Calculated properties

GeSi3O8 (No. 150), +2% isotropic strain within the (0001) plane; PBEsol (remark: doubtful); longest distance from O to its first shell of neighbours: 1.757 Å
ScGaO3 (No. 161); PBE; lowest optical phonon at the zone centre (negative if imaginary): 156.3 cm⁻¹
ReMoO6 (No. 123), +1% isotropic strain within the (001) plane; PET-MAD-S 1.6 (machine-learned potential); volume: 13.6 Å³/atom
CdMgCl4, nanosheet, biaxial in-plane strain ε = +0.8%; HSE06; electron affinity: 3.35 eV
In2Ga3AlP6 (No. 156), at the lattice parameters of In2Ga3AlAs6; PBEsol; bulk modulus: 44 GPa
Sc3Y2N5 (No. 166); PBEsol; formation energy: -1.96 eV/atom
HfTe2, nanosheet; LDA; density of states within about 0.2 eV of the Fermi level: 0.255 states/eV per atom
MgZnGaAl3O8 (No. 160), +1.6% isotropic strain within the (0001) plane; PBEsol; lattice constant a: 5.845 Å; lattice constant c: 14.13 Å; density: 4.389 g/cm³; mean distance to the nearest neighbour: 1.944 Å; shortest distance from O to its first shell of neighbours: 1.927 Å; longest distance from O to its first shell of neighbours: 1.998 Å
CaCNSb (R3m); MACE-MPA-0 (machine-learned potential); formation energy: -0.26 eV/atom
GdYTe2 (No. 187); PBEsol; volume: 28.8 Å³/atom
CdSc2O4 (No. 227); PBEsol (remark: without LO-TO splitting); highest zone-center phonon frequency: 625 cm-1
Mg4HfN4 (No. 215); PBE; bulk modulus: 131 GPa
Al2GeSiO7 (No. 8); WC; mean electron effective mass: 0.46 m_e
SiGa (No. 119), at the lattice parameters of SiSn; PBE; density of states within about 0.2 eV of the Fermi level: 0.581 states/eV per atom; mean Fermi velocity: 9.197 10⁵ m/s
Zn6S5Se (No. 156); PBE; formation energy: -0.80 eV/atom
TiZr2S6, nanosheet, uniaxial strain of -1.2% in the sheet plane, transverse to the shortest primitive vector; r2SCAN; ionization energy: 6.39 eV